Computed values

[PW91] dhcp Au: DOS within ~0.2 eV of EF = 0.289 states/eV per atom
[PBEsol] Pt3Sb in I4/mmm, tetragonal, +1.5% shear strain between [100] and [001] (remark: doubtful): DOS within ~0.2 eV of EF = 0.180 states/eV per atom
[LDA] ReMoSe4, sheet, +1.6% uniaxial strain in its plane, at right angles to a shortest lattice vector, other dimensions held: DOS within ~0.2 eV of EF = 0.505 states/eV per atom
[WC] L10 AgAu in P4/mmm, tetragonal (remark: doubtful: the k-mesh, or the interpolation on it, may be too coarse): DOS within ~0.2 eV of EF = 0.232 states/eV per atom
[BLYP] CuAl2-type NiZr2, -1.6% biaxial strain in the (001) plane: DOS within ~0.2 eV of EF = 1.091 states/eV per atom, strain-induced change in total energy = 4.628 meV per atom, half-trace of the in-plane stress tensor (compression negative) = -2.452 GPa
[PBE+rVV10L] CuSrCaO3 in Imm2, orthorhombic: DOS within ~0.2 eV of EF = 0.115 states/eV per atom
[PBE] ordered Ta0.5Nb0.5C in P3m1, trigonal, on the lattice of TaNbN2: DOS within ~0.2 eV of EF = 0.669 states/eV per atom, Fermi velocity averaged over the Fermi surface = 3.861 10⁵ m/s
[PBEsol] NbLi4O4 in I4/m, tetragonal, +1.5% uniaxial strain along [100] (remark: doubtful): DOS within ~0.2 eV of EF = 0.028 states/eV per atom
[SCAN] Pt in Fm-3m, at 6 GPa: DOS within ~0.2 eV of EF = 1.553 states/eV per atom, Fermi velocity averaged over the Fermi surface = 4.787 10⁵ m/s
[rSCAN] NbGe2 in I4/mmm, tetragonal: DOS within ~0.2 eV of EF = 0.284 states/eV per atom, Fermi velocity averaged over the Fermi surface = 7.523 10⁵ m/s
[SCAN] GaLiTe2 in R-3m, rhombohedral, on the lattice of InGaTe2: DOS within ~0.2 eV of EF = 0.324 states/eV per atom, Fermi velocity averaged over the Fermi surface = 3.574 10⁵ m/s
[PBEsol] Ba2Ag2PBi in P-6m2, hexagonal, -1.5% biaxial strain in the (11-20) plane (remark: doubtful): DOS within ~0.2 eV of EF = 0.075 states/eV per atom
[PBE] NbWO4 in Cmmm: DOS within ~0.2 eV of EF = 0.501 states/eV per atom
[PBE] Ni5Fe2Pt3 in P4/mmm, tetragonal: DOS within ~0.2 eV of EF = 1.105 states/eV per atom, spin polarization ratio near the Fermi energy = -37.11 %, largest on-site spin moment = 2.887 μ_B
[PBE] MoTa2C3 in I4/mmm, tetragonal, -3% uniaxial strain along [100], other dimensions held: DOS within ~0.2 eV of EF = 0.374 states/eV per atom, strain-induced change in total energy = 19.89 meV per atom, uniaxial stress (tension positive) = -20.03 GPa
[LDA] AlInSeTe2 in R3m, rhombohedral: DOS within ~0.2 eV of EF = 0.313 states/eV per atom